First-principles data

Crystal & Space group & Method & Result \\
\hline
Pd3PtZn & #15 & r2SCAN & resistivity–mean free path product along the worst axis 18.0 ×10⁻¹⁶ Ω m² \\
CaAgAl2 & #166 & r2SCAN & resistivity–mean free path product along the worst axis 22.0 ×10⁻¹⁶ Ω m² \\
Ca6Cu2Sn & #71 & r2SCAN & resistivity–mean free path product along the worst axis 54.8 ×10⁻¹⁶ Ω m² \\
FeRhIrPd & #99 & r2SCAN & resistivity–mean free path product along the worst axis 22.0 ×10⁻¹⁶ Ω m² \\
V8Al4C3N & #164 & r2SCAN & resistivity–mean free path product along the worst axis 52.2 ×10⁻¹⁶ Ω m² \\
Mg4NiPt5 & #123 & r2SCAN & resistivity–mean free path product along the worst axis 17.3 ×10⁻¹⁶ Ω m²; current spin polarization 45 % \\
MoFe2Ni9 & #123 & r2SCAN & resistivity–mean free path product along the worst axis 29.5 ×10⁻¹⁶ Ω m²; current spin polarization 32 % \\
LaTe2 & #28 & r2SCAN+rVV10 & resistivity–mean free path product along the worst axis 996 ×10⁻¹⁶ Ω m² \\
SrMg2Pt2 & I4/mmm & r2SCAN & resistivity–mean free path product along the worst axis 22.6 ×10⁻¹⁶ Ω m² \\
Cr2FePd8 & C2/m & r2SCAN & resistivity–mean free path product along the worst axis 22.4 ×10⁻¹⁶ Ω m² \\
Nb2V2W3 & #12 & r2SCAN & resistivity–mean free path product along the worst axis 10.8 ×10⁻¹⁶ Ω m² \\
Ce3Rh4Si4 & Immm & r2SCAN & resistivity–mean free path product along the worst axis 51.7 ×10⁻¹⁶ Ω m²; current spin polarization -47 % \\